First-principles data

With HISS, we obtain for a C vacancy with added 3 H near the interface of SiO2 on the polar faces of 4H-SiC (at a depth of 3.8 Å in 4H-SiC, measured from interface 1 between its Si face (0001) and SiO$_2$) (remark: one site in one model; the same calculation in HSE06 missed its lab check) a (+3/+1) charge transition level above the VBM of 4H-SiC of 0.14 eV, a (+1/0) charge transition level above the VBM of 4H-SiC of 2.36 eV and a (0/-1) charge transition level above the VBM of 4H-SiC of 2.99 eV.